Computed values

| Compound | System | Functional | Remark | Energy of molecular adsorption, with negative values meaning bound [eV] |
|---|---|---|---|---|
| bare tungsten(110) | WCl5 adsorbed on a full inhibitor layer of bis(dimethylamino)dimethylsilane (bound by SiMe2(NMe2)2 → SiC4H12N* + C2H6N*; 1.3 per nm²), surface cell area 1.48 nm² | r2SCAN+rVV10 | not checked against measurements; it binds more strongly between the inhibitors; the adsorbed precursor is ionized, so this holds only at about one per cell | -1.48 |
| amorphous SiO2 with 4.1 OH per nm² | tetrakis(tert-butoxo)hafnium adsorbed on a full inhibitor layer of (dimethylamino)trimethylsilane (bound by SiMe3(NMe2) + H* → SiC3H9* + C2H7N; 2.8 per nm²), less one molecule per cell,, 1.45 nm² cell | ωB97M-V//r2SCAN+rVV10 | not checked against measurements; one patch of a glass that a learned potential made; the slab has a lower form | -1.14 |
| bare Mo(110) | HfCl4 adsorbed on a full inhibitor layer of acetic acid (bound by AcOH → C2H3O* + O* + ½ H2; 3.9 per nm²), 1.54 nm² cell | r2SCAN+rVV10 | not checked against measurements | -1.83 |
| bare ruthenium(0001) | H2O adsorbed on a full inhibitor layer of ethanol (bound by EtOH → C2H5O* + ½ H2; 5.7 per nm²), surface cell area 1.57 nm² | optB88-vdW//r2SCAN+rVV10 | r2SCAN+rVV10 missed its lab check on layers' densities and losses; includes a rearrangement of the surface | -0.43 |
| a-Si3N4 with 4.3 NH2/nm² and 4.3 NH/nm² | tetrakis(dimethylamido)hafnium adsorbed on a full inhibitor layer of butanal (bound by butanal → C4H8O*; 0.9 per nm²), surface cell area 1.16 nm² | HSE06-D3(BJ)//r2SCAN+rVV10 | not checked against measurements; one patch of a glass that a learned potential made; the slab has a lower form | -1.21 |
| pristine TiN(100) | phenylphosphonic acid adsorbed, surface cell area 1.16 nm² | optB88-vdW//r2SCAN+rVV10 | not checked against measurements | -1.86 |
| amorphous Al2O3 with 7.2 OH per nm² | Mo(CO)6 adsorbed on a full inhibitor layer of ethanol (bound by EtOH + OH* → C2H5O* + H2O; 5.4 per nm²), less one molecule per cell,, 1.11 nm² cell | optB88-vdW//r2SCAN+rVV10 | not checked against measurements; one patch of a glass that a learned potential made; the slab has a lower form | -0.95 |